DFT results

formula & system & functional & remark & E$_{form}$(ε$_{biax}$ = -2%) − E$_{form}$(ε$_{biax}$ = 0), (001) plane, q = +1, E$_F$ = E$_V$ [meV] \\
\hline
alpha-GaN & Sn$_{\mathrm{Ga}}$-Vac$_{\mathrm{N}}$ complex, ground-state structure at each charge state q & HSE06 & it may have changed its form; not checked against measurements & 89 \\